DFT results

KGd2CuS4 [Cmcm] | hybrid DFT (HSE06) | computed least direct gap: 2.05 eV
Ag3GaAl2 [Pmmn] | DFT (r2SCAN) | absorption of a small sphere in water (400 to 700 nm): 8.2 μm²/μm³ | absorption of a small sphere in water (700 to 1350 nm): 3.1 μm²/μm³
Ta4CrSi3 [I4/mcm] | DFT (r2SCAN) | nearest neighbours (Cr–Cr): 2.46 Å | nearest neighbours (Si–Si): 2.46 Å | nearest neighbours (Cr–Si): 2.53 Å | nearest neighbours (Ta–Si): 2.61 Å
ruthenium tetrabromide (RuBr4) [P2/m] | r²SCAN+rVV10 | mean Bader basin volume (Ru): 14.2 Å³ | mean Bader basin volume (Br): 30.4 Å³
TiTaFe2 [P4/mmm] | DFT (r2SCAN) | volume: 13.8 Å³/atom
Sr2AlVO6 [Fm-3m] | DFT (r2SCAN) | distance to the next valence band: 0.00 eV
La3AlSn3 [C2/m] | DFT (r2SCAN) | states at the Fermi level per eV per atom of its element (La 5d): 1.02 | states at the Fermi level per eV per atom of its element (La 4f): 0.088 | states at the Fermi level per eV per atom of its element (Al 3p): 0.24 | states at the Fermi level per eV per atom of its element (Sn 5s): 0.022 | states at the Fermi level per eV per atom of its element (Sn 5p): 0.32
Zr3Al3C [Fd-3m] | DFT (r2SCAN) | shear modulus: 84.2 GPa | Young's modulus: 209 GPa | Poisson ratio: 0.24 | density: 5.12 g/cm³ | hydrostatic bulk modulus: 135 GPa | universal anisotropy index: 0.00